DFT results

parallel-plate capacitor of wurtzite-type Al0.67Sc0.33N(0001) with both Mo(110) plates grounded, 8 cation planes thick, ordered alloy with zigzag chains of the rarer cation, bcc Mo strained to fit the film, abrupt single-domain model, with Sc in place of all the outermost cations at its top interface, polarized away from the top interface, at the interface that the polarization points toward | r²SCAN+rVV10 (remark: not checked against measurements) | distance from the film's outermost cations to the electrode's first plane 2.59 Å | buckling of the electrode's first plane 0.33 Å | Bader charge of the nearer half of the electrode -3.32 e/nm² | mean Bader charge of the film's outermost N -2.21 e | greatest height of the film's N beyond its outermost cations -0.42 Å